DFT results

formula & symmetry & case & method & remark & result \\
\hline
tetragonal ScAu2 & I4/mmm & - & PBEsol + Boltzmann transport with electron-phonon scattering & the same calculation in r2SCAN missed its lab check on Hall coefficients for a constant mean free path & ordinary R_H at 295 K (H ∥ a, low-field limit, negative if electron-like) -1.62 ×10⁻¹⁰ m³/C; normal Hall coefficient at 295 K in a weak magnetic field parallel to c (negative for n-type conduction) 2.77 ×10⁻¹⁰ m³/C; low-field ordinary Hall constant at 295 K, averaged over field directions (positive if hole-like) -0.156 ×10⁻¹⁰ m³/C \\
baddeleyite-type HfO2 & - & Hf-site Fe, q = -1, 5 unpaired spins & PBEsol & - & interatomic distance r(Fe–O) to the 7th closest O atom 2.37 Å; Fe–O stretching force constant for the 7th nearest O atom -1.7 eV/Å² \\
chlorine-passivated Si(100)-2×1 surface with a single Cl on every dimer atom & - & F atom (bonded to Si of the surface; one of 3 alike) of reacted ClF3 (split into Cl (on Si) and 3 × F (on Si)), θ = 0.85 nm⁻² & r²SCAN ΔSCF on r²SCAN+rVV10 geometries & not checked against measurements; other products may be lower & F 1s core-electron binding energy (CEBE) shift referenced to the mean CEBE of the inequivalent F atoms attached to Cl in an isolated ClF3 molecule -1.38 eV; initial-state part of the F 1s shift (relative to F bonded to Cl in gaseous ClF3, the mean over its unlike such atoms) -0.38 eV; final-state (screening) part of the F 1s shift (relative to F bonded to Cl in gaseous ClF3, the mean over its unlike such atoms) -1.00 eV \\
O vacancy in amorphous In–Ga–O with a cation ratio In:Ga of 1:1 & - & sample #6, 180 atoms & DD-PBE0 + transition-state theory with r²SCAN prefactors & a learned potential made the glass; not checked against measurements & activation energy for defect diffusion (charge +2, 100–400 °C) 1.50 eV; log10 of the diffusion pre-exponential factor D_0 in cm²/s, charge state +2, 100 to 400 °C -0.1 \\